Simulation summary

Within LAK on r²SCAN geometries, an O atom (bonded to 2 In and 1 Ga; 2.55 Å from the defect) at an O vacancy holding two H (charge 0; as two H on metals; the missing O was bonded to 1 In and 2 Ga; nearest metals Ga at 2.0 Å, Ga at 2.2 Å, In at 2.3 Å, Ga at 2.8 Å and Ga at 3.5 Å) in amorphous ternary oxide containing indium and gallium in a mole ratio of 1 to 2 (remark: such values missed their lab check; a learned potential made the glass) is found to have an electric quadrupole coupling constant C_Q of the O-17 nucleus of 4.43 MHz.
Within r2SCAN, an O atom (bonded to 1 In, 1 Ga and 1 Zn; 2.62 Å from the defect) at an O vacancy holding one H (charge -1; as H on metal; the missing O was bonded to 1 In, 2 Ga and 1 Zn; nearest metals Ga at 1.5 Å, Zn at 1.7 Å, In at 2.4 Å, Ga at 2.5 Å and Ga at 2.9 Å) in amorphous InGaZnO4 (remark: such values missed their lab check; a learned potential made the glass; it may ionize in a larger cell; metals trap two of the electrons, and in HSE06 such forms are almost never as stable as charge +1) is found to have an electric quadrupole coupling constant C_Q of the O-17 nucleus of 5.39 MHz and an EFG asymmetry parameter η of 0.17.
Within HSE06 on r²SCAN geometries, an O atom (bonded to 3 Ga at 1.82 to 1.93 Å) in amorphous ternary oxide containing indium and gallium in a mole ratio of 1 to 5 (defect-free quenched configuration #8) (remark: such values missed their lab check; a learned potential made the glass) is found to have an electric quadrupole coupling constant C_Q of the O-17 nucleus of 5.83 MHz.
An O atom (bonded to 2 In and 1 Zn; to 2 In and 2 Zn without the defect; 3.45 Å from the defect) at two interstitial H from a split H2 (charge 0; as one H on metal and a hydroxyl; the metals nearest to either H are Zn at 1.7 Å, In at 2.1 Å, In at 2.6 Å, In at 2.8 Å and In at 2.9 Å) in amorphous In-Zn oxide (In:Zn = 2:1) was studied in r2SCAN (remark: such values missed their lab check; a learned potential made the glass), where its electric quadrupole coupling constant C_Q of the O-17 nucleus equals 3.90 MHz and its EFG asymmetry parameter η equals 0.18.
An O atom (bonded to 1 In, 1 Ga and 1 Zn; 3.78 Å from the defect) at an O vacancy (charge 0; the missing O was bonded to 3 In; nearest metals In at 1.9 Å, In at 1.9 Å, In at 2.3 Å, Zn at 3.5 Å and Zn at 3.5 Å) in a-InGaZnO (In:Ga:Zn = 3:1:2) was studied in r2SCAN (remark: such values missed their lab check; a learned potential made the glass), where its electric quadrupole coupling constant C_Q of the O-17 nucleus equals 3.93 MHz and its EFG asymmetry parameter η equals 0.59.
Within r2SCAN, an O atom (bonded to 1 Ga and 3 Zn; 3.12 Å from the defect) at an O vacancy holding one H (charge +1; as H on metal; the missing O was bonded to 4 Zn; nearest metals Zn at 2.0 Å, Zn at 2.0 Å, Zn at 2.9 Å, Zn at 2.9 Å and Zn at 3.3 Å) in amorphous In-Ga-Zn oxide (In:Ga:Zn = 1:3:6) (remark: such values missed their lab check; a learned potential made the glass) is found to have an electric quadrupole coupling constant C_Q of the O-17 nucleus of -1.96 MHz and an EFG asymmetry parameter η of 0.56.
Within HSE06 on r²SCAN geometries, an O atom (bonded to 2 Ga and 2 Zn at 1.86 to 2.30 Å) in amorphous Ga-Zn oxide (Ga:Zn = 1:5) (defect-free, quenched sample 7) (remark: such values missed their lab check; a learned potential made the glass) is found to have an electric quadrupole coupling constant C_Q of the O-17 nucleus of -3.63 MHz.
Within LAK on r²SCAN geometries, an O atom (bonded to 2 Ga and 1 Zn; 2.57 Å from the defect) at interstitial H (charge -1; as H on metal; nearest metals Zn at 1.7 Å, Zn at 1.7 Å, Zn at 2.6 Å, Ga at 2.7 Å and Zn at 2.7 Å) in amorphous ternary oxide containing gallium and zinc in a mole ratio of 1 to 2 (remark: such values missed their lab check; a learned potential made the glass; usually not the lowest form at this charge) is found to have an electric quadrupole coupling constant C_Q of the O-17 nucleus of 5.54 MHz.
An O atom (bonded to 4 In at 2.08 to 2.29 Å) (the higher in coupling of 2 such) in amorphous In₂O₃ (a-In₂O₃) (defect-free quenched configuration #6) was studied in HSE06 on r²SCAN geometries (remark: such values missed their lab check; a learned potential made the glass), where its electric quadrupole coupling constant C_Q of the O-17 nucleus equals 2.39 MHz.
An O atom (bonded to 4 In; 3.54 Å from the defect) at interstitial H (charge +1; as a hydroxyl; nearest metals Ga at 2.4 Å, In at 2.6 Å, In at 2.6 Å, In at 2.7 Å and In at 2.9 Å) in amorphous In-Ga oxide (In:Ga = 1:1) was studied in r2SCAN (remark: such values missed their lab check; a learned potential made the glass), where its electric quadrupole coupling constant C_Q of the O-17 nucleus equals 1.56 MHz and its EFG asymmetry parameter η equals 0.85.
Within HSE06 on r²SCAN geometries, an O atom (bonded to 3 In and 1 Zn; 3.96 Å from the defect) at interstitial H (charge +1; as a hydroxyl; nearest metals Zn at 2.3 Å, Zn at 2.4 Å, In at 2.7 Å, Zn at 2.9 Å and Zn at 3.2 Å) in amorphous In-Zn oxide (In:Zn = 1:3) (remark: such values missed their lab check; a learned potential made the glass; includes a lasting rearrangement of the glass) is found to have an electric quadrupole coupling constant C_Q of the O-17 nucleus of -2.61 MHz.
Within HSE06 on r²SCAN geometries, an O atom (bonded to 1 In and 3 Zn at 1.90 to 2.64 Å) in a-InGaZnO (In:Ga:Zn = 5:1:3) (defect-free quenched configuration #6) (remark: such values missed their lab check; a learned potential made the glass) is found to have an electric quadrupole coupling constant C_Q of the O-17 nucleus of 5.61 MHz.